{"formula": "NbPd6Zn", "sg": "P4/mmm", "xc": "r²SCAN", "permittivity at 633 nm (ε1)": 9.0, "permittivity at 633 nm (ε2)": 39}
{"formula": "monoclinic Sr8PtAgAu2", "sg": "#10", "xc": "r²SCAN", "field gradient Vzz (Ag) [×10²¹ V/m²]": 0.96, "field gradient's asymmetry (Ag)": 0.88}
{"formula": "Mg4In2Ga", "sg": "Cmcm", "xc": "r²SCAN", "colour CIELAB (L*)": 91, "colour CIELAB (a*)": 0.00, "colour CIELAB (b*)": -2, "colour CIELAB (C*)": 2}
{"formula": "tetragonal SmRe4Si2", "sg": "#136", "xc": "r²SCAN", "states at Fermi level with spin-orbit coupling [per eV per atom]": 0.50}